MgHg<sub>2</sub>S<sub>3</sub> [Imm2, orthorhombic] by perturbation theory (r2SCAN) -> electronic dielectric constant supplied to AMSET 6.5
KSb<sub>2</sub>Se<sub>4</sub> [P-1, triclinic] by perturbation theory (r2SCAN) -> electronic dielectric constant supplied to AMSET 9.7
alpha-SnS [Pnma], temperature: 300, bands: hse06, carriers: holes, doping: 19 by perturbation theory (r2SCAN) -> electronic dielectric constant supplied to AMSET 12.4
TlCuHfTe3 [Pnma] by perturbation theory (r2SCAN) -> electronic dielectric constant supplied to AMSET 14.9
Y<sub>5</sub>ScN<sub>6</sub> [C2/m, monoclinic] by perturbation theory (r2SCAN) -> electronic dielectric constant supplied to AMSET 9.7
Tl2In2Ga2Te9 [P-4], temperature: 600, bands: hse06, carriers: electrons, doping: 19 by perturbation theory (r2SCAN) -> electronic dielectric constant supplied to AMSET 11.8
CuHgCdInTe<sub>4</sub> [I-4, tetragonal], temperature: 600, bands: hse06, carriers: holes, doping: 19 by perturbation theory (r2SCAN) -> electronic dielectric constant supplied to AMSET 11.7
CaLa<sub>2</sub>Te<sub>4</sub> [I-42d, tetragonal] by perturbation theory (r2SCAN) -> electronic dielectric constant supplied to AMSET 9.6
AgCuMgGeTe<sub>4</sub> [I-4, tetragonal], temperature: 900, bands: hse06, carriers: holes, doping: 19 by perturbation theory (r2SCAN) -> electronic dielectric constant supplied to AMSET 11.2
Sr<sub>2</sub>HgSn [Fm-3m, cubic], temperature: 600, bands: hse06, carriers: electrons, doping: 19 by perturbation theory (r2SCAN) -> electronic dielectric constant supplied to AMSET 47.2
Ag<sub>2</sub>MgGeTe<sub>4</sub> [I-42m, tetragonal], temperature: 600, bands: hse06, carriers: electrons, doping: 19 by perturbation theory (r2SCAN) -> electronic dielectric constant supplied to AMSET 10.3
Se<sub>3</sub>S [P3<sub>1</sub>21, trigonal], temperature: 600, bands: hse06, carriers: holes, doping: 19 by perturbation theory (r2SCAN) -> electronic dielectric constant supplied to AMSET 6.8